Relaxed structures from a DFT study of a Si vacancy near the interface of Si3N4 on Si(111)

They can include metastable forms and reference structures, such as a clean host or a free molecule. Learned potentials proposed many of the starting structures, and made any amorphous part.

A periodic cell (H50N166Si343), relaxed in HSE06:
559
Lattice="11.5491 13.3358 0 -11.5491 13.3358 0 -0.9832 0.6514 26.3475" pbc="T T T"
Si 1.593 3.378 0.471
Si -4.123 6.498 0.453
Si -0.412 6.68 0.463
Si 1.598 16.715 0.508
Si -4.13 19.816 0.475
Si -0.434 20.001 0.51
Si 3.608 6.907 0.577
Si 3.597 20.251 0.573
Si -5.867 10.202 0.711
Si 1.777 10.172 0.659
Si 5.683 10.19 0.719
Si -8.076 13.505 0.747
Si -0.333 13.642 0.74
Si 11.21 13.638 0.714
Si -6.279 16.925 0.7
Si 5.272 16.929 0.706
Si 1.768 23.502 0.658
Si 3.484 13.515 0.775
Si -2.232 10.232 0.939
Si -2.242 23.551 0.936
Si -2.215 3.38 0.987
Si -2.217 16.708 1.016
Si 7.477 13.51 1.144
Si 1.633 5.673 1.173
Si -4.075 13.527 1.169
Si 1.627 19.013 1.203
Si -0.234 8.99 1.267
Si -0.247 22.316 1.272
Si 7.465 8.826 1.404
Si -4.08 8.85 1.397
Si -7.872 9.094 1.453
Si 3.68 9.085 1.46
Si -9.992 12.383 1.479
Si -6.097 12.402 1.541
Si 1.569 12.388 1.498
Si -8.086 15.702 1.517
Si 5.436 19.092 1.527
Si -2.229 5.659 1.588
Si 5.458 12.39 1.55
Si 3.479 15.714 1.574
Si -4.299 15.823 1.645
Si 7.253 15.804 1.601
Si -6.11 19.071 1.56
Si -0.238 2.401 1.702
Si -0.234 15.739 1.733
Si -2.263 18.969 1.664
Si -2.128 12.421 1.813
Si 9.421 12.409 1.792
Si 1.639 5.668 3.651
Si -0.227 9.001 3.726
Si 1.637 19.013 3.683
Si -0.253 22.313 3.725
Si 7.429 8.947 3.808
Si -4.115 8.989 3.801
Si 3.633 9.027 3.823
Si -9.952 12.372 3.849
Si -8.043 15.694 3.838
Si 3.62 22.377 3.812
Si -2.221 5.713 3.926
Si -6.097 12.4 3.882
Si 1.621 12.384 3.87
Si 5.47 12.393 3.891
Si 3.54 15.717 3.919
Si 7.367 15.747 3.939
Si -6.06 19.028 3.939
Si 5.491 19.081 3.891
Si -0.276 2.367 4.01
Si -0.267 15.708 4.043
Si -4.205 15.757 3.993
Si -2.301 18.98 4.05
Si -2.137 12.393 4.096
Si 9.402 12.371 4.074
Si 1.692 7.87 4.538
Si 1.68 21.229 4.541
Si -0.258 4.617 4.637
Si 3.524 4.563 4.599
Si -2.162 7.953 4.621
Si 7.404 11.222 4.601
Si -8.004 11.261 4.598
Si -4.151 11.266 4.609
Si 3.561 11.25 4.616
Si 3.547 17.949 4.64
Si -2.176 21.243 4.646
Si 5.512 7.912 4.697
Si -6.035 7.955 4.679
Si -0.227 11.2 4.69
Si -9.914 14.571 4.721
Si -6.131 14.625 4.677
Si 5.469 14.612 4.709
Si 9.305 14.623 4.74
Si -0.269 17.954 4.681
Si 7.4 17.955 4.71
Si -0.245 24.516 4.678
Si -2.245 14.642 4.773
Si 1.655 14.584 4.751
Si -4.259 17.878 4.989
Si 1.761 7.777 6.93
Si -7.97 11.299 6.936
Si -7.848 17.576 6.942
Si 1.697 21.252 6.933
Si -0.265 4.609 6.998
Si -6.031 7.976 7.03
Si -2.184 7.982 6.982
Si -0.224 11.232 7.029
Si 3.581 11.245 6.96
Si 7.389 11.244 6.975
Si -4.207 11.412 6.981
Si -6.299 14.956 6.986
Si -0.272 17.95 7.042
Si 3.578 17.939 7.027
Si -2.181 21.233 7.007
Si -0.266 24.572 7.017
Si -4.112 4.62 7.052
Si 5.517 7.886 7.051
Si -9.958 14.567 7.068
Si -2.247 14.633 7.121
Si 1.654 14.599 7.095
Si 5.486 14.612 7.059
Si 9.296 14.603 7.087
Si -4.286 17.821 7.492
Si -0.238 6.828 7.748
Si 1.711 10.057 7.71
Si -2.245 10.243 7.705
Si -2.221 23.476 7.72
Si 1.685 23.492 7.711
Si 1.643 3.464 7.814
Si 3.706 6.556 7.781
Si -4.109 6.851 7.788
Si 5.482 10.139 7.805
Si -6.063 10.22 7.793
Si -7.985 13.514 7.76
Si -0.282 13.49 7.847
Si 3.587 13.451 7.801
Si -4.307 13.717 7.848
Si -0.222 20.165 7.776
Si 3.611 20.155 7.805
Si -0.323 26.811 7.831
Si -2.193 3.487 7.854
Si 7.375 13.466 7.864
Si -2.184 16.827 7.941
Si 1.646 16.84 7.864
Si 5.527 16.842 7.862
Si -4.113 20.14 7.867
Si -2.198 10.2 10.026
Si 1.706 10.156 10.032
Si -5.693 16.998 10.01
Si -2.176 23.537 10.04
Si 1.713 23.543 10.032
Si 3.672 6.738 10.15
Si -4.12 6.84 10.136
Si -0.217 6.819 10.096
Si -7.891 13.53 10.091
Si 3.634 13.463 10.133
Si -0.205 20.173 10.122
Si -2.17 3.481 10.229
Si 1.713 3.52 10.185
Si -6.045 10.216 10.156
Si 5.504 10.184 10.167
Si -0.242 13.55 10.215
Si -11.796 13.561 10.199
Si -4.161 13.55 10.239
Si 1.682 16.86 10.24
Si 5.595 16.851 10.248
Si 3.642 20.135 10.174
Si -4.088 20.229 10.196
Si 7.403 13.482 10.258
Si -2.117 16.813 10.296
Si -0.25 9.082 10.7
Si -7.753 15.809 10.657
Si -0.226 22.439 10.717
Si -7.974 9.044 10.834
Si 3.578 8.991 10.814
Si -4.097 9.081 10.829
Si -9.826 12.435 10.848
Si 3.643 15.696 10.837
Si -2.177 5.743 10.861
Si -2.189 12.396 10.857
Si 1.703 12.379 10.868
Si 9.387 12.386 10.884
Si -2.157 19.09 10.891
Si -4.073 22.453 10.87
Si 1.708 5.75 10.989
Si 1.707 19.101 11.02
Si -0.227 2.452 11.095
Si -6.07 12.4 11.089
Si 5.477 12.361 11.112
Si -5.932 19.085 11.116
Si 5.566 19.068 11.106
Si -4.038 15.729 11.179
Si 7.478 15.686 11.158
Si -0.21 15.769 11.155
Si -0.279 9.087 12.99
Si -7.845 15.752 13.013
Si -0.266 22.435 13.004
Si 3.484 9.034 13.135
Si -4.148 9.094 13.149
Si 3.623 15.696 13.135
Si 3.483 22.397 13.148
Si -2.184 5.806 13.182
Si -2.171 12.365 13.186
Si 1.677 12.448 13.204
Si 9.389 12.357 13.205
Si -9.861 12.468 13.181
Si -2.168 19.153 13.207
Si -4.137 22.442 13.18
Si 1.786 5.808 13.381
Si 1.79 19.153 13.409
Si -0.264 2.578 13.531
Si -6.143 12.346 13.527
Si 5.404 12.324 13.55
Si 7.492 15.646 13.636
Si -4.046 15.666 13.647
Si -0.267 15.906 13.582
Si -5.919 19.084 13.558
Si 5.607 19.08 13.552
Si -2.181 8.049 13.865
Si -0.201 11.261 13.876
Si -9.813 14.737 13.928
Si -2.168 21.397 13.882
Si -0.184 24.612 13.88
Si -6.108 8.104 13.997
Si 5.449 8.104 13.998
Si -4.098 11.267 13.996
Si 7.46 11.27 14.029
Si 1.692 14.697 14.037
Si 1.53 8.066 14.061
Si -7.873 17.839 14.065
Si 3.659 17.824 14.092
Si 1.538 21.413 14.076
Si -0.24 5.038 14.194
Si -8.149 11.14 14.165
Si 3.395 11.115 14.16
Si -0.232 18.377 14.222
Si -3.903 4.658 14.331
Si -1.998 14.408 14.3
Si 9.562 14.409 14.294
Si -6.192 14.581 14.309
Si 5.338 14.557 14.34
Si -3.887 18.005 14.352
H -3.923 11.079 15.468
H 7.642 11.092 15.501
N -1.872 8.217 15.584
N -6.159 8.714 15.617
N 5.391 8.711 15.619
N 0.146 11.224 15.616
N -9.525 14.8 15.641
N -1.857 21.565 15.599
N 0.16 24.574 15.617
N 1.991 14.769 15.741
N -7.988 17.231 15.665
N 3.545 17.217 15.693
N -0.541 5.871 15.808
N 1.034 8.433 15.781
N -8.541 10.469 15.807
N 3.003 10.451 15.801
H -4.412 15.48 15.801
H 7.115 15.473 15.799
N -0.528 19.214 15.833
N 1.044 21.78 15.795
N -1.699 13.582 15.857
N 9.856 13.588 15.857
N -3.449 4.802 16.026
H -2.18 9.109 15.957
N -6.729 14.594 16.04
N -3.435 18.145 16.046
H -2.164 22.456 15.974
N 4.806 14.578 16.068
H -5.403 8.377 16.207
H 6.152 8.383 16.207
Si -0.424 7.616 16.301
Si 1.328 10.107 16.308
H -9.938 14.095 16.252
Si -8.168 15.594 16.272
Si 3.366 15.579 16.31
Si -0.412 20.96 16.317
Si 1.335 23.456 16.314
H 1.556 14.111 16.39
Si -1.827 5.011 16.632
Si -7.242 9.585 16.625
Si 4.306 9.579 16.625
H -0.29 3.191 16.676
Si -0.583 12.394 16.658
H -0.277 16.527 16.696
Si -1.814 18.35 16.655
Si -0.571 25.742 16.66
N -4.355 15.579 16.812
N 7.18 15.579 16.809
N -1.264 3.394 16.855
N -1.252 16.733 16.872
Si -2.778 13.369 17.201
Si 8.775 13.367 17.199
N -4.498 13.015 17.27
N 7.054 13.015 17.277
Si -4.422 17.274 17.265
Si 7.117 17.275 17.256
Si -7.503 17.733 17.264
Si 4.038 17.729 17.284
Si -5.585 14.494 17.364
Si 5.961 14.491 17.381
H 3.243 7.631 17.51
H -3.361 7.895 17.529
N -5.899 17.94 17.499
N 5.644 17.945 17.504
H 3.234 20.976 17.508
H -3.35 21.222 17.538
H -8.023 12.426 17.584
H 3.52 12.423 17.577
H 2.017 5.441 17.659
N -6.323 10.576 17.682
N 5.226 10.574 17.68
N -1.877 11.912 17.667
N -10.872 13.064 17.709
N 0.653 13.051 17.726
H 2.009 18.771 17.671
N -1.865 25.251 17.669
N 3.672 8.509 17.79
N 3.667 21.85 17.788
N -8.273 16.209 17.861
N 3.273 16.21 17.891
N 2.955 5.528 18.031
N -0.703 8.161 18.035
N 0.996 10.399 18.012
Si -4.929 11.509 18.04
Si 6.62 11.508 18.043
N 2.945 18.863 18.044
N -0.696 21.499 18.047
N 0.993 23.748 18.016
N -1.975 5.821 18.145
H -11.183 13.919 18.159
H 0.304 13.877 18.204
N -1.962 19.154 18.171
Si -1.901 2.719 18.285
Si -1.895 16.053 18.297
Si -2.271 7.446 18.387
N -2.152 14.378 18.441
N 9.392 14.381 18.436
Si -2.261 20.78 18.402
N -3.693 10.364 18.53
N 7.859 10.365 18.533
N -8.321 12.157 18.514
N 3.223 12.152 18.507
N -3.369 3.619 18.639
Si -9.988 11.942 18.704
Si 1.557 11.931 18.705
N -3.363 16.953 18.651
H -1.499 5.377 18.922
H -1.479 18.716 18.945
Si 0.092 9.339 19.032
N -6.409 14.769 19.001
N 5.139 14.769 19.017
Si 0.095 22.684 19.037
Si -2.301 11.217 19.139
Si -2.298 24.556 19.141
H 0.145 3.528 19.164
Si -7.088 11.158 19.182
Si 4.456 11.155 19.178
H 0.154 16.853 19.178
Si -7.111 8.385 19.3
Si 4.444 8.384 19.3
N -0.598 2.898 19.433
N -5.42 8.115 19.373
Si -7.776 15.896 19.43
N -0.594 16.23 19.449
N -5.413 21.452 19.378
N -5.653 12.067 19.485
N 5.89 12.065 19.486
H -4.212 14.419 19.54
H 7.333 14.417 19.541
Si 3.77 15.895 19.455
Si 3.088 5.578 19.741
Si -4.201 9.254 19.674
Si -4.196 22.591 19.679
Si 3.08 18.914 19.753
Si -2.856 14.005 19.947
Si 8.692 14.006 19.942
H -9.897 15.064 19.91
H 1.651 15.061 19.926
N -3.071 7.781 19.987
N -1.199 10.155 20.003
N -3.066 21.118 19.997
N -1.199 23.492 20.009
N 3.712 7.128 20.146
N 3.703 20.467 20.149
Si -3.757 4.177 20.173
Si -5.961 13.587 20.162
Si 5.584 13.582 20.169
Si -3.751 17.513 20.184
N -4.938 5.416 20.295
N 1.188 8.998 20.349
N -7.42 9.815 20.266
N 4.128 9.814 20.265
N -2.951 12.329 20.315
N 8.598 12.33 20.317
N -7.474 17.497 20.26
N 4.069 17.499 20.275
N -4.934 18.752 20.297
N -10.042 11.966 20.439
N 1.509 11.961 20.439
N 1.189 22.34 20.35
N 1.537 6.104 20.537
Si -4.716 7.016 20.471
N -9.098 15.328 20.478
N 2.448 15.323 20.499
Si -4.712 20.352 20.478
N 1.528 19.441 20.551
Si 2.208 7.687 20.831
H -2.466 7.886 20.806
Si 2.201 21.026 20.836
H -2.464 21.223 20.819
N -2.264 4.527 20.931
Si -1.178 3.159 21.004
Si -1.175 16.492 21.018
N -2.262 17.859 20.951
N -4.343 9.933 21.211
N 7.208 9.934 21.216
N -2.378 15.152 21.163
N 9.17 15.155 21.154
N -4.772 16.575 21.236
N 6.774 16.574 21.228
Si -6.038 17.75 21.222
Si 5.511 17.75 21.225
N -7.172 12.957 21.256
N 4.373 12.955 21.264
Si 1.362 10.482 21.368
Si 1.361 23.823 21.37
Si -8.777 12.512 21.606
Si 2.768 12.51 21.614
N -4.976 13.993 21.562
N 6.572 13.988 21.565
Si -3.806 11.545 21.708
Si 7.745 11.546 21.712
N 0.333 3.916 21.782
Si -1.334 10.098 21.781
N 0.33 17.249 21.804
Si -1.335 23.428 21.788
Si 0.668 5.574 21.904
Si 0.663 18.909 21.921
Si 3.768 9.649 22.031
Si -7.784 9.65 22.032
Si -3.938 15.297 21.977
Si 7.61 15.297 21.969
N -5.018 7.355 22.143
Si -9.47 15.303 22.193
Si 2.075 15.3 22.212
N -5.012 20.688 22.151
N -8.808 10.941 22.331
N 2.741 10.936 22.333
N 2.724 8.263 22.379
N 2.717 21.603 22.384
Si -2.118 5.04 22.521
N -0.836 6.205 22.526
Si -4.947 8.978 22.541
N 0.15 10.432 22.518
Si -2.119 18.368 22.544
Si -4.944 22.312 22.545
N 0.15 23.762 22.521
N -2.426 11.164 22.596
Si -6.057 13.14 22.564
Si 5.491 13.137 22.569
N -0.84 19.534 22.555
N -2.426 24.496 22.601
N -9.117 13.685 22.747
N -1.936 8.696 22.755
N 2.426 13.679 22.764
N -1.938 22.027 22.771
N -6.357 18.32 22.871
N 5.194 18.319 22.873
N -5.016 11.892 22.998
N 6.534 11.891 23.004
H 2.605 5.486 23.111
N -6.47 9.555 23.059
N 5.08 9.554 23.06
H 2.608 18.829 23.113
N -10.949 15.253 23.17
N 0.603 15.256 23.2
N -8.218 16.033 23.248
N -3.488 5.515 23.319
N 1.686 5.887 23.284
N 3.333 16.029 23.256
N -3.491 18.843 23.339
N 1.688 19.222 23.294
N -1.604 3.607 23.39
Si -5.087 6.112 23.387
N -1.604 16.941 23.419
Si -5.089 19.445 23.398
Si 0.093 3.517 23.476
Si 0.093 16.856 23.504
Si -1.066 7.475 23.653
N -3.744 15.237 23.677
N 7.807 15.238 23.666
Si -1.076 20.805 23.682
Si 1.972 7.543 23.779
Si -2.644 9.92 23.784
Si 1.966 20.881 23.782
Si -2.646 23.256 23.792
N -6.586 13.907 24.007
N 4.962 13.905 24.01
Si -8.252 14.414 24.015
Si 3.297 14.411 24.028
Si -7.155 17.19 24.004
Si 4.397 17.186 24.006
N 0.424 8.206 24.137
N -4.262 9.536 24.073
Si -5.602 10.657 24.064
Si 5.946 10.655 24.068
N 0.417 21.538 24.15
N -4.264 22.87 24.078
Si 0.185 9.941 24.177
Si 0.181 23.273 24.18
Si -2.427 2.668 24.579
Si -5.198 14.863 24.568
Si 6.355 14.859 24.559
Si -2.431 16 24.603
N -1.383 10.16 24.908
Si -10.965 15.039 24.878
Si 0.588 15.044 24.908
N -5.959 16.317 24.888
N 5.601 16.316 24.881
N -1.385 23.497 24.914
Si -3.194 5.703 25.001
H 3.891 7.991 24.979
H -9.534 11.184 24.975
H 2.015 11.192 24.971
Si -3.204 19.029 25.023
H 3.891 21.309 24.981
N 0.624 3.481 25.143
N -1.868 6.873 25.13
N -4.815 6.451 25.152
N 2.961 7.64 25.181
H -6.606 12.248 25.216
H 4.947 12.243 25.228
N 0.626 16.82 25.176
H -5.28 16.989 25.238
H 6.286 16.99 25.22
N -4.822 19.777 25.169
N -1.88 20.2 25.168
N 2.952 20.983 25.181
N -1.201 1.465 25.338
N 1.125 10.821 25.273
H -1.422 11.084 25.318
H -8.153 18.922 25.32
H 3.369 18.897 25.325
N 1.122 24.153 25.274
H -1.422 24.422 25.322
N -6.482 11.249 25.379
N 5.068 11.242 25.386
N -9.398 14.311 25.36
N 2.161 14.323 25.386
N -1.2 14.803 25.364
N -7.667 18.037 25.391
N 3.878 18.025 25.395
N -3.009 4.035 25.588
H 7.654 13.313 25.604
H -3.881 13.351 25.634
N -3.017 17.365 25.615
H 8.129 11.243 25.845
H -3.403 11.271 25.85
N -4.486 14.121 25.884
N 7.065 14.093 25.862
